[GGA-PBEsol] PbB2ZrO6 [R-3]: electron effective mass m* = 0.78 m_e
[rVV10] monoclinic Ag₂PdHg₂Cl₈ [C2/m]: electron effective mass m* = 1.43 m_e
[GGA-PBEsol] hexagonal ordered Mo₀.₅W₀.₅N₂ [P-6m2]: electron effective mass m* = 0.69 m_e
[r²SCAN] rhombohedral MgPb₃S₄ [R-3m]: electron effective mass m* = 0.29 m_e
[vdW-DF-cx] tetragonal Mg₂HgZnS₄ [I-42m]: electron effective mass m* = 0.19 m_e
[LDA] orthorhombic C₂H₆Cl₅TaTe [Cmc2₁], at 3 GPa (remark: doubtful): electron effective mass m* = 2.31 m_e
[HSE06+D3] La2SnBr2 [R-3m]: electron effective mass m* = 0.35 m_e
[r²SCAN] Li2CuTaS4 [Pc]: electron effective mass m* = 1.27 m_e
[GGA-PBEsol] orthorhombic Li₅PS₄Cl₂ [Amm2], -3% uniaxial strain along [010]: electron effective mass m* = 1.21 m_e
[HSE] rhombohedral TlLi₂BiCl₆ [R-3], at 2 GPa: electron effective mass m* = 0.70 m_e
[GGA-PBEsol] La2Zr2O7 [Fd-3m]: electron effective mass m* = 0.98 m_e
[vdW-DF-C09] trigonal ZnHgSSe [P3m1], -1.5% biaxial strain in the (10-10) plane: electron effective mass m* = 0.06 m_e
[GGA-PBEsol] monoclinic Al₆As₅Sb [Pm] (remark: doubtful): electron effective mass m* = 0.23 m_e
[r²SCAN] Mg2CdZnTe4 [I-42m], -1% biaxial strain in the (001) plane: electron effective mass m* = 0.16 m_e
[GGA-PBEsol] monoclinic NaHg₂GaSe₃S [Cm]: electron effective mass m* = 0.06 m_e
[rMS-RPBEl] monoclinic AsS [C2/c], at 3 GPa (remark: doubtful): electron effective mass m* = 0.68 m_e
[r²SCAN+rVV10] CdGeO2 [Cm]: electron effective mass m* = 0.46 m_e
[r²SCAN] Mg2PbHg4Se7 [R3m] (remark: doubtful: the gap is so narrow that the bands may be inverted): electron effective mass m* = 0.06 m_e
[r²SCAN] orthorhombic BaSrMgS₂I₂ [Cmcm]: electron effective mass m* = 0.45 m_e
[SCAN] trigonal ordered Cd₀.₅Zn₀.₅Se [P3m1]: electron effective mass m* = 0.10 m_e
[r²SCAN] monoclinic Ca₂LaNbO₆ [P2₁/c], +1% uniaxial strain along [001], other dimensions held: electron effective mass m* = 1.17 m_e
[TASK] tetragonal Ga₂S₂Te [I4₁md], +1% uniaxial strain along [100], other dimensions held (remark: doubtful): electron effective mass m* = 0.54 m_e
[GGA-PBEsol] Ba2PbTiO6 [Fm-3m], +3% biaxial strain in the (001) plane, other dimensions held (remark: doubtful): electron effective mass m* = 0.35 m_e
[rVV10] monoclinic C₇H₆N₂ [P2₁]: electron effective mass m* = 2.84 m_e